SrMgC4 (space group R32) / HSE06 / theoretical E_gap: 3.6 eV
Cr1 F6 Y1 (space group R-3) / r2SCAN / E_form: -3.8 eV/atom